Calculated properties

[r²SCAN+rVV10] anatase TiO2 with 3 V for Ti and 1 Li for Ti in 16 formula units, lowest arrangement found, stress-free, space group P1, the ideal anatase cell's axes a ≤ b (remark: not checked against measurements; the cell is polar, so this may be a frozen ferroelectric's response; includes local shifts around the defects): ionic polarization P_ion (nominal charges) = 8.5 μC/cm²
[LDA] BaTiO3 (perovskite, 8 f.u. cell, 1 Y in place of Ti, 1 F in place of O), lowest arrangement found, stress-free, space group P1, pseudocubic axes a ≤ b ≤ c (remark: not checked against measurements; the cell is polar, so this may be a frozen ferroelectric's response; includes local shifts around the defects): ionic polarization P_ion (nominal charges) = 19.6 μC/cm²
[PBEsol] perovskite BaZrO3 with 2 Na substituting for Ba and 1 O vacancy per 8 formula units, lowest arrangement found, stress-free, space group Pmm2, pseudocubic axes a ≤ b ≤ c (remark: not checked against measurements; the cell is polar, so this may be a frozen ferroelectric's response; includes local shifts around the defects): ionic polarization P_ion (nominal charges) = 3.4 μC/cm²
[r²SCAN+rVV10] Ba-deficient perovskite BaTiO3 with 1 Ba-site vacancy and 2 Ba-site Gd per 8 f.u., lowest arrangement found, stress-free, space group P4mm, pseudocubic axes a ≤ b ≤ c (remark: not checked against measurements; functionals give different forms of the perovskite cell; the cell is polar, so this may be a frozen ferroelectric's response; includes local shifts around the defects): ionic polarization P_ion (nominal charges) = 48.8 μC/cm²
[LDA] KTaO3 with the perovskite structure, (110) film at -2% biaxial strain, space group Cmmm, pseudocubic axes a ≤ b (remark: not checked against measurements; functionals disagree on whether it's polar; the soft mode is very sensitive to the pseudopotentials): ionic polarization P_ion (nominal charges) = 0.0 μC/cm²
[r²SCAN+rVV10] anatase TiO2 supercell of 16 formula units with 2 La and 1 W substituting for Ti, lowest arrangement found, stress-free, space group P1, the ideal anatase cell's axes a ≤ b (remark: not checked against measurements; the cell is polar, so this may be a frozen ferroelectric's response; includes local shifts around the defects): ionic polarization P_ion (nominal charges) = 4.7 μC/cm²
[PBEsol] CaTiO3 (perovskite, 8 f.u. cell, 3 Nd in place of Ca, 3 Al in place of Ti), one quasi-random cell, stress-free, space group P1, pseudocubic axes a ≤ b ≤ c (remark: not checked against measurements; the perovskite cell's tilts and polarity may come from its cation order; the cell is polar, so this may be a frozen ferroelectric's response; includes local shifts around the defects): ionic polarization P_ion (nominal charges) = 6.5 μC/cm²
[LDA] anatase TiO2 with 1 S for O in 16 formula units, stress-free, space group Pm, the ideal anatase cell's axes a ≤ b (remark: not checked against measurements; functionals give different space groups; the cell is polar, so this may be a frozen ferroelectric's response; includes local shifts around the defects): ionic polarization P_ion (nominal charges) = 8.0 μC/cm²
[LDA] (La, Na) co-doped CaTiO3 perovskite (1 La and 1 Na on Ca sites per 8 f.u.), lowest arrangement found, stress-free, space group Pm, pseudocubic axes a ≤ b ≤ c (remark: not checked against measurements; the perovskite cell's tilts and polarity may come from its cation order; the cell is polar, so this may be a frozen ferroelectric's response; includes local shifts around the defects): ionic polarization P_ion (nominal charges) = 8.6 μC/cm²
[LDA] (001)-oriented CaTiO3/CaHfO3 perovskite superlattice, 1 and 1 cation planes in turn, stress-free, space group P21, pseudocubic axes a ≤ b (remark: not checked against measurements; the cell is polar, so this may be a frozen ferroelectric's response): ionic polarization P_ion (nominal charges) = 4.1 μC/cm²
[LDA] perovskite BaZrO3 with 1 Ba substituting for Zr and 1 O vacancy per 8 formula units, lowest arrangement found, stress-free, space group P1, pseudocubic axes a ≤ b ≤ c (remark: not checked against measurements; the cell is polar, so this may be a frozen ferroelectric's response; includes local shifts around the defects): ionic polarization P_ion (nominal charges) = 20.0 μC/cm²
[LDA] perovskite SrZrO3 with 1 Ca substituting for Zr and 1 O vacancy per 8 formula units, lowest arrangement found, stress-free, space group P1, pseudocubic axes a ≤ b ≤ c (remark: not checked against measurements; the cell is polar, so this may be a frozen ferroelectric's response; includes local shifts around the defects): ionic polarization P_ion (nominal charges) = 4.7 μC/cm²